Computed values

GGA-PBEsol predicts that a Cl substitutional on S in ordered W<sub>0.5</sub>Mo<sub>0.5</sub>S<sub>0.5</sub>Se<sub>1.5</sub> (Pmm2, no. 25) (site fraction 1/8) (remark: doubtful: it includes the strain energy of another functional's geometry) has a substitutional energy of 1.46 eV.

vdW-DF2 gives Sn substituting for In (site 6 of 7) in In7GaAs6Sb2 (Pm) (1 in 14) (remark: doubtful: it includes the strain energy of another functional's geometry) a substitutional energy of 0.45 eV.

GGA-PBEsol gives a (101) slab of Cs<sub>2</sub>RuO<sub>2</sub>Cl<sub>4</sub> (I4/mmm, no. 139) (film thickness 11.6 Å) an E<sub>vac</sub> − E<sub>VBM</sub> of 5.96 eV.

HSE06 predicts that a neutral Zn interstitial defect in spinel cadmium indate (Fd-3m, no. 227) (28-atom host supercell) has a calculated maximum bandgap in the neighbourhood of the Fermi energy of 1.734 eV and a calculated gap between the highest occupied and lowest unoccupied levels of 0.000 eV.

r2SCAN+D3(BJ)-ATM gives a (11-20) slab of ordered In<sub>0.5</sub>Ga<sub>0.5</sub>O (R-3m, no. 166) (film thickness 7.5 Å) (remark: doubtful: it includes the strain energy of another functional's geometry) a surface energy per unit area of 1.53 J/m2.

r²SCAN gives KSmPdO<sub>3</sub> (C2/m, no. 12) a magnetic moment of 0.83 μB/atom.

GGA-PBEsol gives a (110) slab of WMn<sub>2</sub>Si (Fm-3m, no. 225) (film thickness 10.1 Å) a workfunction of 4.82 eV.

HSE06 predicts that the (100) surface of Al5NP3As (Imm2) (3.8 Å film) has a calculated E<sub>g</sub> (direct) of 1.982 eV.

r2SCAN+rVV10 gives a neutral Co vacancy (next to 10 Co and 2 Ta) in TaCo<sub>8</sub> (I4/mmm, no. 139) (in the tantalum-rich limit, using a cell of 27 atoms) (remark: doubtful: it includes the strain energy of another functional's geometry) a formation energy of 1.57 eV.

GGA-PBEsol gives a (001) slab of Pt<sub>5</sub>Ni<sub>7</sub> (C2/m, no. 12) (film thickness 5.5 Å) a surface energy per unit area of 2.55 J/m2.

rVV10 gives a freestanding sheet of H<sub>2</sub>Cd<sub>2</sub>O<sub>3</sub> (P-3m1, no. 164) (2-layer slab) an electron affinity of 3.37 eV.

HSE06 predicts that a (001) slab of TiGaAl (I4<sub>1</sub>/amd, no. 141) (film thickness 12.0 Å) has a calculated bandgap energy of 0.00 eV.

TASK predicts that a (10-10) slab of ZrNbMn<sub>4</sub> (P-3m1, no. 164) (film thickness 12.5 Å) has a density of states within about 0.2 eV of the Fermi energy of 0.634 states/eV per atom, a spin polarization near the Fermi level of -18.75 % and a largest on-site spin moment of 4.192 Bohr magnetons.

LDA predicts that Mg substituting for Ga (next to 4 N) in Ga3N2As (P63mc) (1 in 24) (remark: doubtful: it includes the strain energy of another functional's geometry) has a substitutional energy of -1.77 eV.

MS0 predicts that Ag3VTe4 (P-43m) has a calculated maximum bandgap in the neighbourhood of the Fermi energy of 0.802 eV and a calculated gap between the highest occupied and lowest unoccupied levels of 0.802 eV.

HSE06 predicts that an In substitutional on Sn in chalcopyrite cadmium tin arsenide (site fraction 1/8) (remark: doubtful) has a total spin moment per cell of 0.250 Bohr magnetons and a largest on-site spin moment of 0.020 Bohr magnetons.

BLYP gives RhSbO<sub>4</sub> (P2<sub>1</sub>/c, no. 14) (remark: doubtful: it includes the strain energy of another functional's geometry) a formation energy from the elements of -0.89 eV per atom.

r2SCAN+D3(BJ) predicts that Cs2CaI4 (I4/mmm) has a m<sub>e</sub>* of 0.59 m_0.

r²SCAN predicts that a Re substitutional on Si in eulytite (bismuth orthosilicate) (site fraction 1/6) has a total spin moment per cell of 0.999 Bohr magnetons and a largest on-site spin moment of 0.780 Bohr magnetons.

LDA predicts that a F substitutional on N (site 1 of 2) in Zr<sub>3</sub>CN<sub>2</sub> (P-6m2, no. 187) (site fraction 1/12) (remark: doubtful: the average over energy may be far from the value at the Fermi level itself, and can even change the other way) has a density of states within about 0.4 eV of the Fermi energy of 0.278 states/eV per atom.

PET-OMat-S (machine-learned potential) gives the (001) surface of Pd4Ag3 (I4/mmm) (14.0 Å film) a surface energy per unit area of 0.87 J/m2.

PBEsol+U gives LiNbO3-type LiUO<sub>3</sub> a largest on-site spin moment of 0.874 Bohr magnetons.

rev-vdW-DF2 gives silicon ditelluride (C2/c, no. 15) an atomic volume of 33.5 Å³/atom.

r²SCAN predicts that a Hf substitutional on Zr (site 2 of 2) in Ni3Ti-type ZrPt<sub>3</sub> (site fraction 1/8) has a substitutional energy of -0.13 eV.

LDA gives a Mg substitutional on As in AsOF (P2<sub>1</sub>/c, no. 14) (site fraction 1/8) a calculated maximum bandgap in the neighbourhood of the Fermi energy of 2.587 eV and a calculated gap between the highest occupied and lowest unoccupied levels of 0.627 eV.

HSE06 gives a (11-20) slab of CuBiS<sub>2</sub> (R-3m, no. 166) (film thickness 6.3 Å) a mean distance to the closest neighbouring atom of 2.291 Å, a film thickness (nucleus to nucleus) of 3.916 Å and a shortest interatomic distance of 2.145 Å.

GGA-PBEsol gives W2Co3Ni3 (R32) a density of states within about 0.4 eV of the Fermi energy of 0.881 states/eV per atom.

GGA-PBEsol gives a film, in (100) orientation, of Ba<sub>2</sub>Au<sub>5</sub>Ga (≈10-Å-thick layer with the outermost Au substituted by Ag, indices in the ordered crystal's lattice basis) a mean distance to the closest neighbouring atom of 2.752 Å, a thickness d from the bottommost to the topmost atom of 9.502 Å and a d<sub>NN</sub> between a substituted site and the rest of the film of 2.750 Å.

GGA-PBEsol predicts that Mg<sub>2</sub>YPd<sub>4</sub>Sn (R-3m, no. 166) has a density of states within about 0.4 eV of the Fermi energy of 0.341 states/eV per atom.

HSE06 predicts that CsKNiCl<sub>5</sub> (Imm2, no. 44) has a magnetic moment of 0.12 μB/atom.

WC predicts that a neutral C interstitial defect in Sc<sub>2</sub>HfN<sub>3</sub> (P-3m1, no. 164) (24-atom host supercell) has a density of states within about 0.4 eV of the Fermi energy of 0.195 states/eV per atom.

rMS-RPBEl predicts that neutral antisite Ge on the S sublattice (site 7 of 9) in ordered Sn<sub>0.8</sub>Ge<sub>0.2</sub>S<sub>0.9</sub>Se<sub>0.1</sub> (P1, no. 1) (40 atoms per supercell, pure elements as reference) (remark: doubtful: it includes the strain energy of another functional's geometry) has a formation energy of 1.40 eV.